Computed values

AuSi (Cmcm), (310) surface by r²SCAN → work function 4.6 eV
LaPd2Sb2 (P4/nmm), (103) surface by r²SCAN → work function 4.1 eV
Ca2PbGe2(211) slab (#127) by r²SCAN → work function 3.7 eV
Ta2Ni3 (I4/mmm), (112) surface by r²SCAN → work function 4.0 eV
Ni2B(211) slab (#140), no spin by RPBE → work function 5.0 eV
La3PtSn (Pnma), (101) surface by r²SCAN+rVV10 → work function 2.5 eV
Hf4Al3(11-20) slab (#191) by r²SCAN → work function 4.3 eV
K2Si(0001) slab (#166) by r²SCAN+rVV10 → work function 2.0 eV
Ni3RhGe8(111) slab (#221), no spin by RPBE → work function 4.3 eV
UCrC2 (Pnma), (110) surface by r²SCAN → work function 3.5 eV
Y4N3 (C2/m), (201) surface by r²SCAN → work function 2.8 eV
B2 TiCo (Pm-3m), (111) surface by r²SCAN → work function 3.6 eV